First-principles data

the study of adsorption in BEEF-vdW (on RPBE's structures) gives the (121) surface of W2C (Pbcn) (slab: large) a BEEF-vdW ensemble uncertainty in the H adsorption energy of 0.07 eV.